DFT results

DFT (r2SCAN) run on NbIrCo4 (space group F-43m), Mn substituting for Co, 1 in 16 finished: ΔE_sub = -0.21 eV
SOGGA11 run on monoclinic Au4In3SnSb4 (space group No. 8), silver substitutional on indium (Ag_{In}) (next to 4 Au, 3 Sb and 3 Sn), 1/9 substitution (remark: doubtful: it includes the strain energy of another functional's geometry) finished: ΔE_sub = -0.03 eV
optB88-vdW run on orthorhombic IrBiS (space group No. 29), tin substitutional on bismuth (Sn_{Bi}), 1/8 substitution finished: ΔE_sub = -0.06 eV
MACE-MPA-0 (machine-learned potential) run on Cu2Al3 (space group P-3m1), Ca substituting for Cu, 1 in 12 finished: ΔE_sub = 1.21 eV
r2SCAN+rVV10 run on MgRh4ZnGa2 (space group P4/mmm), Co substituting for Zn, 1 in 4 (remark: doubtful: it includes the strain energy of another functional's geometry) finished: ΔE_sub = 1.12 eV
vdW-DF2 run on tetragonal CuTi2Sb3 (space group No. 115), arsenic substitutional on antimony (As_{Sb}) (5-fold site), 1/12 substitution (remark: doubtful: it includes the strain energy of another functional's geometry) finished: ΔE_sub = -0.41 eV
hybrid DFT (HSE06) run on Nb2AlC MAX phase (space group P63/mmc), Mo substituting for Al, 1 in 8 (remark: doubtful: it includes the strain energy of another functional's geometry) finished: ΔE_sub = 2.07 eV
DFT-LDA run on rhombohedral Zr6CI12 (space group No. 148), chlorine substitutional on iodine (Cl_{I}) (3-fold site), 1/24 substitution (remark: doubtful: it includes the strain energy of another functional's geometry) finished: ΔE_sub = -0.76 eV
SCAN+rVV10 run on A15 niobium-three-tin, palladium substitutional on tin (Pd_{Sn}), 1/8 substitution (remark: doubtful: it includes the strain energy of another functional's geometry) finished: ΔE_sub = 0.59 eV
r2SCAN+D3(BJ) run on tetragonal Sc5RhAg4 (space group No. 123), hafnium substitutional on scandium (Hf_{Sc}) (next to 8 Ag), 1/20 substitution (remark: doubtful: it includes the strain energy of another functional's geometry) finished: ΔE_sub = 0.90 eV
DFT (PBEsol) run on trirutile nickel tantalate, indium substitutional on tantalum (In_{Ta}), 1/8 substitution finished: ΔE_sub = 6.34 eV
DFT (r2SCAN) run on NaCaLaF6 (space group P3), Y substituting for La, 1 in 6 finished: ΔE_sub = -0.12 eV
DFT-LDA run on tetragonal Ru2Al3 (space group No. 139), silicon substitutional on ruthenium (Si_{Ru}), 1/10 substitution (remark: doubtful: it includes the strain energy of another functional's geometry) finished: ΔE_sub = 2.09 eV
DFT (PBEsol) run on AuSnBi (space group P3m1), Al substituting for Sn, 1 in 9 finished: ΔE_sub = 0.21 eV
DFT (r2SCAN) run on hexagonal Mn2Ni3Si (space group No. 194), zinc substitutional on silicon (Zn_{Si}), 1/6 substitution finished: ΔE_sub = 1.50 eV
DFT (r2SCAN) run on cubic CrMnIrSi (space group No. 216), arsenic substitutional on silicon (As_{Si}), 1/8 substitution finished: ΔE_sub = 1.50 eV
SevenNet-0 (machine-learned potential) run on hexagonal Zr5InPb3 (space group No. 193), molybdenum substitutional on zirconium (Mo_{Zr}) (7-fold site), 1/20 substitution finished: ΔE_sub = 1.95 eV
DFT (PBEsol) run on Y5Ir2 (space group P-1), Pd substituting for Ir, 1 in 8 finished: ΔE_sub = 0.30 eV
r2SCAN+D3(BJ) run on ScSiSe3, germanium substitutional on silicon (Ge_{Si}) in a sheet, 1/8 substitution finished: ΔE_sub = 0.53 eV
PET-OMat-S (machine-learned potential) run on rock-salt GaN (space group Fm-3m), Sb substituting for Ga, 1 in 27 finished: ΔE_sub = 2.31 eV
MACE-MPA-0 (machine-learned potential) run on tetragonal Ta3Mo2Rh (space group No. 123), tungsten substitutional on molybdenum (W_{Mo}), 1/8 substitution finished: ΔE_sub = 0.21 eV
PET-MAD-S 1.6 (machine-learned potential) run on In2Al3P2As3 (space group Cm), Si substituting for P (next to 4 Al), 1 in 6 finished: ΔE_sub = 2.15 eV
r2SCAN+SOC run on BaPd2Sb2 (space group P4/nmm), Pb substituting for Sb (4-fold site), 1 in 12 (remark: doubtful: it includes the strain energy of another functional's geometry) finished: ΔE_sub = 0.45 eV
DFT (r2SCAN) run on cubic Ba2ZrTiO6 (space group No. 225), vanadium substitutional on titanium, 1/4 substitution (remark: doubtful: the run may have ended in a false, metastable or unconverged electronic or spin state) finished: ΔE_sub = 2.60 eV